An O atom (bonded to 3 Ga; 3.91 Å from the defect) at an O vacancy holding one H (charge +1; as H on metal; the missing O was bonded to 4 Ga; nearest metals Ga at 1.8 Å, Ga at 2.1 Å, Ga at 2.2 Å, Ga at 2.3 Å and Ga at 3.4 Å) in amorphous Ga2O3 was studied in r2SCAN (remark: such values missed their lab check; a learned potential made the glass), where its ¹⁷O quadrupolar coupling constant C_Q equals 5.91 MHz and its quadrupolar asymmetry parameter ηQ equals 0.28.
Within HSE06 on r2SCAN geometries, an O atom (bonded to 3 In and 1 Zn; 2.37 Å from the defect) at interstitial H (charge -1; as H on metal; nearest metals Zn at 1.7 Å, In at 2.2 Å, In at 2.2 Å, Ga at 2.9 Å and In at 3.3 Å) in amorphous InGaZnO4 with a low mass density of 4.75 g cm⁻³ (remark: such values missed their lab check; a learned potential made the glass; usually not the lowest form at this charge; includes a lasting rearrangement of the glass; the sign means little, as η is near 1) is found to have a ¹⁷O quadrupolar coupling constant C_Q of -2.44 MHz.
An O atom (bonded to 1 In and 2 Zn; 3.35 Å from the defect) at an O vacancy holding one H (charge +1; as H on metal; the missing O was bonded to 3 In; nearest metals In at 2.1 Å, In at 2.2 Å, In at 2.4 Å, In at 3.1 Å and In at 3.2 Å) in amorphous 4:2:3 indium-gallium-zinc oxide was studied in LAK on r2SCAN geometries (remark: such values missed their lab check; a learned potential made the glass), where its ¹⁷O quadrupolar coupling constant C_Q equals 5.41 MHz.
An O atom (bonded to 3 Ga; 3.75 Å from the defect) at interstitial H (charge +1; as a hydroxyl; nearest metals Ga at 2.3 Å, Ga at 2.4 Å, Ga at 2.5 Å, Ga at 2.8 Å and Ga at 3.4 Å) in a-InGaO (In:Ga = 1:5) was studied in r2SCAN (remark: such values missed their lab check; a learned potential made the glass; includes a lasting rearrangement of the glass), where its ¹⁷O quadrupolar coupling constant C_Q equals 6.12 MHz and its quadrupolar asymmetry parameter ηQ equals 0.29.
Within r2SCAN, an O atom (neighbours Zn at 1.90 Å (which has 4 O), Zn at 1.92 Å (4 O), Zn at 2.01 Å (4 O), In at 2.36 Å (6 O); H at 2.27 Å; 2.27 Å from the defect) at interstitial H (charge -1; as H on metal; nearest metals Zn at 1.6 Å, Zn at 1.7 Å, In at 2.7 Å, Zn at 2.7 Å and In at 2.8 Å) in a-InZnO (In:Zn = 1:3) (remark: such values missed their lab check; a learned potential made the glass; usually not the lowest form at this charge) is found to have a ¹⁷O quadrupolar coupling constant C_Q of 3.12 MHz and a quadrupolar asymmetry parameter ηQ of 0.38.
Within r2SCAN, an O atom (bonded to 2 In and 1 Ga at 1.80 to 2.31 Å) in amorphous 2:1:1 indium-gallium-zinc oxide (pristine structure from quench run 6) (remark: such values missed their lab check; a learned potential made the glass) is found to have a ¹⁷O quadrupolar coupling constant C_Q of 4.86 MHz and a quadrupolar asymmetry parameter ηQ of 0.67.
An O atom (bonded to 1 Ga and 3 Zn; 3.18 Å from the defect) at an O vacancy holding one H (charge -1; as H on metal; the missing O was bonded to 1 In and 3 Zn; nearest metals Ga at 1.5 Å, In at 1.8 Å, Zn at 2.5 Å, Zn at 2.6 Å and Zn at 3.3 Å) in amorphous 1:1:4 indium-gallium-zinc oxide was studied in HSE06 on r2SCAN geometries (remark: such values missed their lab check; a learned potential made the glass; metals trap two of the electrons, and in HSE06 such forms are almost never as stable as charge +1), where its ¹⁷O quadrupolar coupling constant C_Q equals -2.68 MHz.